- orthorhombic HfZrO4 (Cmmm, #65): GGA-PBEsol total energy with respect to the I41/amd structure 8.53 meV atom⁻¹
- orthorhombic KNa2MnO3 (Pnma, #62): PBE+U ΔEf -1.7 eV/atom